Calculated properties

Ge2S3Se in Pm, under biaxial strain of -2% in the (100) plane; r2SCAN+rVV10; energy relative to the unstrained cell: 10.75 meV/atom; mean in-plane stress, positive in tension: -4.333 GPa
ZrPt2Ga in P6_3/mmc; r2SCAN+SOC; volume: 17.2 Å³/atom
Pb6HgTe7 in I4/mmm; r2SCAN; volume: 34.1 Å³/atom
SnPb3Ge4 in P3m1; HSE06; formation energy: 0.24 eV/atom
Sc4Au3In in R-3m, under biaxial strain of +1% in the (10-10) plane; PBEsol; theoretical band gap: 0.00 eV
TaNb2Cr2Mo in Cmmm; PBEsol; lowest optical phonon at the zone centre (negative if imaginary): 68.47 cm⁻¹
MgLa3Y2 in P4/mmm; OFR2; volume: 33.0 Å³/atom
Ge3Si7 in R3m, +1.5% biaxial strain in (0001), no Poisson relaxation; Tersoff (force field); energy relative to the unstrained cell: 6.417 meV/atom; mean in-plane stress, positive in tension: 3.200 GPa
Hf4AgCu in P4/mmm; r2SCAN; resistivity at 300 K: 40.4 μΩ cm
Zr2FeZn in P4/mmm; PBEsol; volume: 16.7 Å³/atom
HfZr3P2 in I4mm; r2SCAN+SOC; volume: 18.3 Å³/atom
BaBeAsH in P3m1; PBEsol; shear modulus (Hill average): 44.81 GPa; Young's modulus (Hill average): 107.3 GPa; elastic constant C11: 126.3 GPa; elastic constant C12: 23.96 GPa; elastic constant C13: 33.72 GPa